pristine am-Al₂O₃ surface, surface Al atom (bonded to 5 O; 0.9 Å below the surface's top heavy atom) | r2SCAN+rVV10 (remark: one small patch, and a learned potential made the glass) | length of the shortest aluminum–oxygen bond: 1.77 Å | longest Al-O bond distance: 1.97 Å